At the r²SCAN level, the (110) tetragonal ordered Ga0.75Al0.25N surface (I-42m, #121) shows a surface energy per unit area of 2.16 J m-2.
According to r²SCAN, the (010) orthorhombic CaYSc4O8 surface (Pmn21, #31) has a surface energy per unit area of 1.12 J m-2.
At the r²SCAN level, the (310) surface of cubic copper palladium nitride (PdCu3N) (Pm-3m, #221) shows a surface energy per unit area of 1.63 J m-2.
At the r²SCAN level, the (321) cubic Ca4Ir7As6 surface (Im-3m, #229) shows a surface energy per unit area of 1.27 J m-2.
According to r²SCAN, the (10-11) hexagonal Sm2IrB3 surface (P6/mmm, #191) has a surface energy per unit area of 1.11 J m-2.
According to r²SCAN, the (102) tetragonal PdCd15Ge8Si8P32 surface (I-4, #82) has a surface energy per unit area of 0.79 J m-2.
According to r²SCAN, the (10-1) monoclinic BeB6C surface (C2/m, #12) has a surface energy per unit area of 2.69 J m-2.
According to r²SCAN, the (131) surface of Sc3Ti3C5 (Cm) has a surface energy per unit area of 1.55 J m-2.